{"formula": "Ti4SiN3", "sg": "R-3m, no. 166", "xc": "DFT-PBEsol", "frequency of the lowest Γ-point optical mode (negative values denote imaginary frequencies) [1/cm]": 109.7}
{"formula": "bismuth-I", "case": "ε_[1-100] = +1.5%, uniaxial", "xc": "PET-OMat-S (machine-learned potential)", "frequency of the lowest Γ-point optical mode (negative values denote imaginary frequencies) [1/cm]": 75.70}